Within hybrid DFT (HSE06), CaGa2Sb (P4/mmm) is found to have a D(E) averaged from about 0.2 eV below to about 0.2 eV above EF of 0.377 states/eV per atom.

dinickel boride (Ni2B) (I4/mcm, no. 140) was studied in WC, where its D(E) averaged from about 0.2 eV below to about 0.2 eV above EF equals 0.610 states/eV per atom.

Ru2CoPt4Cu (P4/mmm, no. 123) was studied in DFT (LDA), where its D(E) averaged from about 0.2 eV below to about 0.2 eV above EF equals 1.338 states/eV per atom, its spin polarization near the Fermi level equals -8.82 % and its maximum site-projected spin moment equals 1.621 μ_B.

Sc5Co4Pd (P4/mmm) (-3% biaxial strain in the (001) plane, other dimensions held) was studied in DFT (r2SCAN), where its D(E) averaged from about 0.2 eV below to about 0.2 eV above EF equals 0.372 states/eV per atom and its average in-plane stress (tensile positive) equals -9.958 GPa.

Within DFT (r2SCAN), CaRhCoP2 (I-4m2) (+0.75% biaxial strain in the (100) plane) is found to have a D(E) averaged from about 0.2 eV below to about 0.2 eV above EF of 0.458 states/eV per atom, a spin polarization near the Fermi level of 27.88 % and a maximum site-projected spin moment of 0.987 μ_B.

Within hybrid DFT (HSE06), Hf6NO (R-3, no. 148) (under 6 GPa pressure) is found to have a D(E) averaged from about 0.2 eV below to about 0.2 eV above EF of 0.295 states/eV per atom.

Within WC, Sc4FePd (P4/mmm) is found to have a D(E) averaged from about 0.2 eV below to about 0.2 eV above EF of 0.860 states/eV per atom.

FeCoSi (P3m1, no. 156) ((11-20) biaxial strain, ε = -1%) was studied in DFT-PBEsol, where its D(E) averaged from about 0.2 eV below to about 0.2 eV above EF equals 0.701 states/eV per atom, its spin polarization near the Fermi level equals -24.81 %, its maximum site-projected spin moment equals 2.570 μ_B and its average in-plane stress (tensile positive) equals -4.503 GPa.

Within DFT-PBEsol, CoRhNiAg (Cmm2, no. 35) is found to have a D(E) averaged from about 0.2 eV below to about 0.2 eV above EF of 1.366 states/eV per atom, an avg. Fermi velocity vF of 2.367 10⁵ m/s, a spin polarization near the Fermi level of -56.93 % and a maximum site-projected spin moment of 1.870 μ_B.

cobalt distannide (CoSn2) (I4/mcm, no. 140) ([001] axis strained uniaxially by -0.75%) was studied in rVV10, where its D(E) averaged from about 0.2 eV below to about 0.2 eV above EF equals 0.495 states/eV per atom.

Within LAK, WP2 (C2/m) (+3.38% shear strain between [010] and [100]) is found to have a D(E) averaged from about 0.2 eV below to about 0.2 eV above EF of 0.262 states/eV per atom.

Within DFT (LDA), gamma-iron disilicide is found to have a D(E) averaged from about 0.2 eV below to about 0.2 eV above EF of 0.862 states/eV per atom and an avg. Fermi velocity vF of 4.125 10⁵ m/s.

FePt2Ni (P4/mmm, no. 123) (+1.5% (001) biaxial strain, out-of-plane dimension fixed) was studied in r2SCAN+SOC, where its D(E) averaged from about 0.2 eV below to about 0.2 eV above EF equals 0.620 states/eV per atom, its maximum site-projected spin moment equals 3.459 μ_B and its maximum absolute local orbital moment equals 0.076 μ_B.

Within DFT-PBEsol, Ge3Si4C3 (R3m, no. 160) (under 6 GPa pressure) is found to have a D(E) averaged from about 0.2 eV below to about 0.2 eV above EF of 0.193 states/eV per atom.

Within DFT (r2SCAN), WIr4 (I4/m, no. 87) is found to have a D(E) averaged from about 0.2 eV below to about 0.2 eV above EF of 0.806 states/eV per atom.

Ni2CuAl4 (C2/m, no. 12) was studied in rev-vdW-DF2, where its D(E) averaged from about 0.2 eV below to about 0.2 eV above EF equals 0.338 states/eV per atom.

ordered Ta0.5Nb0.5N (P-3m1, no. 164) ((11-20) biaxial strain, ε = +1.5%) was studied in DFT (r2SCAN), where its D(E) averaged from about 0.2 eV below to about 0.2 eV above EF equals 0.232 states/eV per atom, its strain energy equals 9.247 meV atom⁻¹ and its average in-plane stress (tensile positive) equals 9.506 GPa.

Sc4RhCo3 (P4/mmm, no. 123) was studied in rSCAN, where its D(E) averaged from about 0.2 eV below to about 0.2 eV above EF equals 0.425 states/eV per atom.

Within r2SCAN+rVV10, CoRu2Cu (P4/mmm, no. 123) is found to have a D(E) averaged from about 0.2 eV below to about 0.2 eV above EF of 1.182 states/eV per atom, an avg. Fermi velocity vF of 3.318 10⁵ m/s, a spin polarization near the Fermi level of 14.57 % and a maximum site-projected spin moment of 1.424 μ_B.

Within SCAN, Nb6GaSn (Pm-3, no. 200) (at the lattice parameters of Nb6GaGe) is found to have a D(E) averaged from about 0.2 eV below to about 0.2 eV above EF of 1.397 states/eV per atom.

Y2Pd5Si2 (P4/mmm, no. 123) was studied in rev-vdW-DF2, where its D(E) averaged from about 0.2 eV below to about 0.2 eV above EF equals 0.334 states/eV per atom.

Within DFT (r2SCAN), Zr2MnIr2RhAl2 (P-4m2, no. 115) is found to have a D(E) averaged from about 0.2 eV below to about 0.2 eV above EF of 0.242 states/eV per atom.

Within DFT-PBEsol, AuAlTeSe (P4mm) is found to have a D(E) averaged from about 0.2 eV below to about 0.2 eV above EF of 0.241 states/eV per atom.

Within DFT (r2SCAN), Ta4SnC2Se (P-6m2) (+1.5% uniaxial strain along [1-100]) is found to have a D(E) averaged from about 0.2 eV below to about 0.2 eV above EF of 0.350 states/eV per atom and a stress along the uniaxial loading direction (positive for tension) of 2.377 GPa.